DFT results

Within r2SCAN+rVV10 with PBEsol's Born charges and ε∞, rutile-structured TiO2 with Ti-site Si substitution (1 in 8 f.u.) ((110) film at +2% biaxial strain, space group C2, the ideal rutile cell's axes a ≤ b, single domain at 0 K and fixed strain) (remark: this method missed its lab check; functionals disagree on how polar it is; for one orientation of the dopants; the cell is polar, so this may be a frozen ferroelectric's response; undoped rutile TiO2 comes out much too soft) is found to have an average static permittivity ⟨εs⟩ of 183, a static out-of-plane permittivity of 100, a static dielectric constant along a of 110, a static εr along b of 110 and a static relative permittivity along the c axis of 329.